According to PBEsol, Cd3HgS4 (Pm) has a mean distance from Cd to its 4 nearest neighbours of 2.527 Å and a mean distance from Hg to its 4 nearest neighbours of 2.547 Å.
At the HSE06 level, Mg2Cd2HgSeTe4 (Cm) shows a mean distance from Cd to its 4 nearest neighbours of 2.814 Å and a mean distance from Mg to its 4 nearest neighbours of 2.767 Å.
At the r2SCAN level, Cd3Zn5O8 (Pm) shows a mean distance from Cd to its 4 nearest neighbours of 2.173 Å.
At the PBEsol level, NaAgCd2In2S6 (Pm) shows a mean distance from Cd to its 4 nearest neighbours of 2.528 Å.
According to r2SCAN, Ba3Ag3Al2CdGe6 (F222) has a mean distance from Cd to its 4 nearest neighbours of 2.797 Å.
According to r2SCAN, Ba3Ag3AlCd2Ge6 (F222) has a mean distance from Cd to its 4 nearest neighbours of 2.783 Å.
At the r2SCAN level, CdHg4S2Se3 (Cm) shows a mean distance from Cd to its 4 nearest neighbours of 2.588 Å and a mean distance from Hg to its 4 nearest neighbours of 2.645 Å.
According to HSE06, Cu4ZnCdGe2S2Se6 (Cm) has a mean distance from Cd to its 4 nearest neighbours of 2.616 Å and a mean distance from Zn to its 4 nearest neighbours of 2.490 Å.
At the HSE06 level, ZnCdSe2 (Pmn21) shows a mean distance from Cd to its 4 nearest neighbours of 2.643 Å.